Computed values

Al3B3N5P (Cm), neutral Al_B (next to 3 N), simulation box of 36 atoms / HSE06+D3 (remark: doubtful: the cells may differ in a second way, such as a distortion that only some of them made, so their differences needn't come from the stated change) / theoretical largest gap near EF 2.369 eV / theoretical occupied-unoccupied gap 2.369 eV
Zr3GeSi (Cmmm) / MACE-MPA-0 (machine-learned potential) / V/N 19.0 A^3/atom
Ti3N (R-3c) / HSE / N(E) within ~0.4 eV of EF 0.496 states/eV per atom
CuRuMo2 (P4mm), Pb_Mo (next to 2 Cu, 8 Mo and 4 Ru), 1/16 substitution / r²SCAN / N(E) within ~0.4 eV of EF 0.888 states/eV per atom